Compound; Symmetry; Case; Theory; Result
CrAl3O6; R3; at 3 GPa; HSE06; magnetic moment per atom 0.30 Bohr magnetons per atom
orthorhombic Ta3N5 (tantalum(V) nitride); Imm2, #44; +3% biaxial strain in the (001) plane, other dimensions held; r2SCAN; average electron effective mass 1.59 m0
trigonal Ti3GeO8; P3m1, #156; +2% biaxial strain in the (11-20) plane, other dimensions held; PBEsol; mean in-plane normal stress in the tension-positive convention 3.989 GPa
tetragonal Pb2CdSrS6; I-42m, #121; -; PBEsol; "mass per unit volume 5.080 g/cm3; mean nearest-neighbour distance 2.558 Å; lattice constant a 6.800 Å; length of lattice vector c 11.41 Å; average distance from the Cd site to its 4 nearest neighbors 3.033 Å"